Computed values

Formula & Case & Method & Shortest nickel-rhodium distance [angstrom] & net Bader charge of the Ni solute atom [e] & Additional expansion perpendicular to the boundary plane vs. the clean boundary [angstrom] \\
\hline
Ni at the Σ7 (321)[-111] symmetric tilt grain boundary in fcc Rh & substituting for Rh, 1.23 solute atoms per nm² & r2SCAN meta-GGA & 2.41 & 0.17 & -0.05 \\